Calculated properties

Within DFT-r2SCAN, a neutral Y vacancy defect in barium yttrium gold oxide (Ba2YAuO6) in Fm-3m (40 atoms/cell) is found to have a mean outward NN displacement Δr around the defect of 0.044 Å and a maximum host-atom displacement of 0.100 Å.
K2Pb2Ge2O7 in P-3 was studied in r2SCAN+rVV10, where its volume equals 17.2 Å³/atom.
Neutral antisite Co on the In sublattice (8-fold site) in intermetallic CoAuIn3 in P3m1 (30 atoms/cell) was studied in DFT-HSE06 (remark: doubtful: the average over energy may be far from the value at the Fermi level itself, and can even change the other way), where its density of states N(E) averaged over approximately EF ± 0.4 eV equals 0.291 states/eV per atom.
Within AM05, an As substitutional on P in palladium zinc phosphide (Pd5ZnP) in P4/mmm (1-in-4 replacement) is found to have a density of states N(E) averaged over approximately EF ± 0.4 eV of 0.498 states/eV per atom.
A neutral O interstitial in B5PAs2Sb2 in Imm2 (50-atom simulation cell, with respect to the elemental phases) was studied in r2SCAN+D3(BJ), where its defect formation energy equals -1.72 eV.
Within optB88-vdW, the intermetallic MgHfBi(100) surface in P4/nmm (d_slab = 8.7 Å) (remark: doubtful: it includes the strain energy of another functional's geometry) is found to have an E_surf of 1.09 J/m2.
Li2RaGeSe4 in I-42m was studied in DFT-r2SCAN, where its effective mass of electrons equals 0.42 m_e.
Within mBEEF, neutral antisite Ta on the Ir sublattice in intermetallic Hf2TaIr in P4/mmm (32-atom simulation cell, with respect to the elemental phases) (remark: doubtful: it includes the strain energy of another functional's geometry) is found to have a defect formation energy of 2.46 eV.
Within DFT (LDA), a neutral W vacancy defect in intermetallic VW in Pm-3m (32-atom supercell, W-rich conditions) (remark: doubtful: it includes the strain energy of another functional's geometry) is found to have a defect formation energy of 4.17 eV.
An As substitutional on Si in wurtzite-stannite MgCu2SiS4 (1-in-4 replacement) was studied in DFT-PBEsol, where its substitutional energy equals 2.59 eV.
Within DFT-HSE06, the intermetallic Mg4AgCu(100) surface in I422 (d_slab = 9.7 Å) is found to have a WF of 3.50 eV.
Within PET-OMat-S (machine-learned potential), Rb4GaI5 in I4 is found to have a formation enthalpy of -1.37 eV atom⁻¹.
niobium titanium carbide (NbTi5C6) in P-3m1 was studied in r2SCAN+D3(BJ), where its density of states N(E) averaged over approximately EF ± 0.4 eV equals 0.199 states/eV per atom.
Within DFT-r2SCAN, In substituting for Mg in Mg2MnO3 in C2/m (1 in 8) (remark: doubtful) is found to have a substitutional energy of 5.34 eV.
Within DFT-PBEsol, a Zn substitutional on Al (site 1 of 3) in intermetallic AgAl in P3m1 (dopant: Zn, 8.33%) is found to have a density of states N(E) averaged over approximately EF ± 0.4 eV of 0.308 states/eV per atom.
A Cu substitutional on vanadium in A15 V3Ge in Pm-3n (1-in-24 replacement) was studied in MACE-MPA-0 (machine-learned potential), where its substitutional energy equals 0.90 eV.
MgCu2SiS2Se2 in Fmm2 was studied in BEEF-vdW (remark: doubtful: it includes the strain energy of another functional's geometry), where its formation enthalpy equals -0.63 eV atom⁻¹.
Within DFT-PBEsol, the intermetallic TiAg2(10-11) surface in P6/mmm (d_slab = 8.9 Å) is found to have a WF of 4.51 eV.
Within r2SCAN+D4, intermetallic LiSrBi in Pnma is found to have a theoretical smallest direct gap of 0.952 eV.
Within DFT-r2SCAN, Ti3Ni4 in R-3 is found to have a density of states N(E) averaged over approximately EF ± 0.4 eV of 0.780 states/eV per atom.
the Sr2OPo(100) surface in P4/nmm (d_slab = 9.6 Å) was studied in r2SCAN+D3(BJ), where its theoretical smallest direct gap equals 1.727 eV.
tantalum molybdenum silicide (TaMoSi) in Pnma was studied in DFT-r2SCAN, where its volume equals 15.4 Å³/atom.
Within PET-OMat-S (machine-learned potential), a neutral Sr interstitial in Sr3Mg4Y in P4/mmm (32-atom cell, from the pure elements) is found to have a defect formation energy of 2.32 eV.
Within r2SCAN+D3(BJ)-ATM, lanthanum copper oxide (La3CuO6) in P2/m is found to have a formation enthalpy of -3.00 eV atom⁻¹.
Within DFT-PBEsol, the intermetallic HfTa4Nb5(110) surface in P4/mmm (d_slab = 9.3 Å) (remark: doubtful) is found to have a density of states N(E) averaged over approximately EF ± 0.2 eV of 1.398 states/eV per atom.
A neutral Nb vacancy defect (site 2 of 3) in intermetallic Nb7Pt in R-3m (32 atoms/cell) was studied in DFT-PBEsol, where its density of states N(E) averaged over approximately EF ± 0.4 eV equals 0.877 states/eV per atom.
The (110) face of cesium silver bromide (Cs5AgBr4) in I4/mmm (d_slab = 7.2 Å) was studied in PBEsol+D3 (remark: doubtful: it includes the strain energy of another functional's geometry), where its E_surf equals 0.20 J/m2.
Within DFT-HSE06, a neutral Ga vacancy defect (next to 3 P and 1 Sb) in ordered In0.5Ga0.5P0.5Sb0.5 in Cm (36-atom simulation cell, with respect to the elemental phases) (remark: doubtful: it includes the strain energy of another functional's geometry) is found to have a defect formation energy of 3.89 eV.
A neutral Ir vacancy defect (next to 4 Fe, 6 Ir and 2 Rh) in intermetallic FeIr2Rh in Pmm2 (32 atoms/cell) was studied in DFT-PBEsol (remark: not the ground state), where its mean outward NN displacement Δr around the defect equals -0.035 Å and its maximum host-atom displacement equals 0.048 Å.
The (110) surface of ZrPd2In in Fm-3m (6.9 Å film) was studied in DFT (LDA), where its WF equals 3.97 eV.
Within r2SCAN+SOC, neutral antisite Hg on the Cd sublattice (site 2 of 4) in magnesium cadmium mercury sulfide (MgCd4HgS6) in Cm (36-atom simulation cell, with respect to the elemental phases) (remark: doubtful: it includes the strain energy of another functional's geometry) is found to have a defect formation energy of 1.16 eV.
Within r2SCAN+D3(BJ), a neutral F vacancy defect (site 5 of 6) in barium rhodium fluoride (BaRh2F12) in P-1 (30 atoms/cell) is found to have a mean outward NN displacement Δr around the defect of 0.104 Å and a maximum host-atom displacement of 0.351 Å.